InAgHf2O6 in I-42m by PW91 (remark: doubtful: it includes the strain energy of another functional's geometry) -> ΔH_f -2.32 eV per atom
SnGe3Se4 in Pm by LDA (remark: doubtful: it includes the strain energy of another functional's geometry) -> ΔH_f -0.24 eV per atom
ordered Sn0.5Si0.5O2 in C2221 by r2SCAN -> ΔH_f -2.21 eV per atom
Y2CuO4 in I4/mmm by revTPSS (remark: doubtful: it includes the strain energy of another functional's geometry) -> ΔH_f -2.72 eV per atom
MnBi2S4 in R-3m by TPSS (remark: doubtful: it includes the strain energy of another functional's geometry) -> ΔH_f -0.42 eV per atom
Mg5Ag in R32 by PET-OMAD-S (machine-learned potential) -> ΔH_f -0.06 eV per atom
ordered Sn0.5Ge0.5S in P4/mmm by MS2 (remark: doubtful: it includes the strain energy of another functional's geometry) -> ΔH_f -0.26 eV per atom
ScY2AlN4 in Cmmm by PBE (remark: doubtful: it includes the strain energy of another functional's geometry) -> ΔH_f -1.37 eV per atom
Ca2NCl in P-3m1 by LAK -> ΔH_f -1.72 eV per atom
Ni3Au3InSn in Pmm2 by MACE-MPA-0 (machine-learned potential) -> ΔH_f 0.13 eV per atom
wurtzite InSb in P63mc by PET-MAD-S 1.6 (machine-learned potential) -> ΔH_f -0.23 eV per atom; vs experimental value: InSb (F-43m): formation enthalpy = -30.5 kJ/mol, or -0.158 eV/atom (298.15 K)
Ba2YAg3O6 in P4/mmm by PW91 (remark: doubtful: it includes the strain energy of another functional's geometry) -> ΔH_f -1.69 eV per atom
HfWO5 in Pmn21 by r2SCAN -> ΔH_f -2.87 eV per atom
ScCu2GaO4 in P-3m1 by r2SCAN -> ΔH_f -2.02 eV per atom
Co2AgCu in P-6m2 by SCAN (remark: doubtful: it includes the strain energy of another functional's geometry) -> ΔH_f 0.29 eV per atom
SnZn3Se2Te2 in Pm by LDA (remark: doubtful: it includes the strain energy of another functional's geometry) -> ΔH_f -0.25 eV per atom
Mn3NiF8 in P2/m by AM05 -> ΔH_f -2.19 eV per atom
MoReSe2Te2 in P3m1 by PBEsol (remark: doubtful: it includes the strain energy of another functional's geometry) -> ΔH_f -0.21 eV per atom
HoCoO3 in Pnma by PBE+U -> ΔH_f -2.67 eV per atom
In3Al3As3Bi2Sb in Cm by MS2 (remark: doubtful: it includes the strain energy of another functional's geometry) -> ΔH_f -0.11 eV per atom
MnCoB2 in I-4m2 by PET-OMat-S (machine-learned potential) -> ΔH_f -0.44 eV per atom
MgMnC2O6 in R-3 by r²SCAN+rVV10 (remark: doubtful: it includes the strain energy of another functional's geometry) -> ΔH_f -2.04 eV per atom
SrCuMnAs2 in I-4m2 by r2SCAN -> ΔH_f -0.77 eV per atom
ordered Ta0.5Nb0.5Sb in Imm2 by PBEsol -> ΔH_f -0.05 eV per atom
W3ReS4Se4 in P3m1 by PET-OMAD-S (machine-learned potential) (remark: doubtful: it includes the strain energy of another functional's geometry) -> ΔH_f -0.61 eV per atom
AgCoZr2F11 in P-1 by PBE+U -> ΔH_f -3.38 eV per atom
Hf4ZrS2Se8 in P-3m1 by PBE+D3(BJ) -> ΔH_f -1.41 eV per atom
LuAgSe2 in P212121 by r2SCAN -> ΔH_f -1.36 eV per atom
Cd4SbB3O10 in Cm by PBE -> ΔH_f -1.65 eV per atom
Y4Sc3AlN8 in P2/m by PBEsol -> ΔH_f -1.78 eV per atom
ordered CdS0.25Se0.75 in P3m1 by SCAN -> ΔH_f -0.71 eV per atom
HfO2 in P42/nmc by r2SCAN (remark: doubtful: it includes the strain energy of another functional's geometry) -> ΔH_f -3.75 eV per atom; vs experimental value: HfO2 (phase not stated): formation enthalpy = -1113 kJ/mol (298 K)